Computed values

VAlO4 [C2/m], copper interstitial by r2SCAN -> volume that one added Cu atom takes up -0.1 Å³, change of the cell's net moment with one Cu atom added 1 μB
Ti20Si5B32 [P-62m] by r2SCAN -> volume 9.5 Å³/atom
AlIr2RhMgGe(001) surface [Pnma] by r2SCAN -> work function 4.56 eV
Ta4Ir4Sr7KO24 [R3] by r2SCAN -> density 8.34 g/cm³, energy above competing phases 10 meV/atom, cohesive energy 6.16 eV/atom, states at Fermi level 0.28 per eV per atom
NaLaY6Zr2N10 [P-6m2] by r2SCAN -> density 5.85 g/cm³, cohesive energy 6.23 eV/atom
Ca3Pt2 [P4/mbm], (110) surface by r2SCAN -> work function 2.80 eV
Hf2MgTbNaB5 [P-3m1] by r2SCAN+rVV10 (remark: 4f moments left out) -> net moment 0.00 μB/atom
B2 RuSc(111) surface by r2SCAN -> surface energy 2.15 J/m2
CoFe4 [I4/mmm] by r2SCAN -> largest atomic moment 2.90 μB, magnetisation 2.51 T, size of the spin polarisation at Fermi level 39 %, lead of parallel spins over the best other order 151 meV per magnetic atom
LaAuSe [P63/mmc] by r2SCAN+rVV10 -> energy of formation -1.48 eV/atom
ThSiS4 [P21/c] by PBEsol -> energy of formation -1.30 eV/atom
CrCa3N3(100) surface [Cmcm] by r2SCAN -> surface energy 1.23 J/m2